MACE-MPA-0 (machine-learned potential) predicts that Ca₄Cu₈SiGeAs₆ in I4̄2m has a formation energy from the elements of -0.5 eV atom⁻¹. PET-OMAD-S (machine-learned potential) predicts that TaWN in P3m1 has a formation energy from the elements of -0.5 eV atom⁻¹. MS0 predicts that Ta₄TiRu₇ in P3m1 (remark: doubtful: it includes the strain energy of another functional's geometry) has a formation energy from the elements of -0.2 eV atom⁻¹. OFR2 predicts that Ti₂NbIn in Fm3̄m (remark: doubtful: it includes the strain energy of another functional's geometry) has a formation energy from the elements of -0.1 eV atom⁻¹.